{"formula": "CoNi2Rh", "sg": "Pmm2", "xc": "r2SCAN + spin-orbit coupling", "orbital moment μ_L of Rh for spins parallel to the c axis [Bohr magnetons]": 0.057, "Rh orbital moment for magnetization along the b axis [Bohr magnetons]": 0.055}